Computed values

Formula, Theory, Remark, ΔE‡ from the separately adsorbed reactants [eV]
"Mo(110) surface reaction step MoO₂Cl₂(s) + AlH₃(s) → AlH₃Cl(s) + MoO₂Cl(s), with (s) denoting an adsorbed surface species", RPBE//rev-vdW-DF2, "only an estimate, as no saddle converged", 1.62
the reaction CH2CHCHCH2O* + O* → CH2CHCHCHO* + OH* on Ru(0001), rev-vdW-DF2, this method missed its lab check, 1.63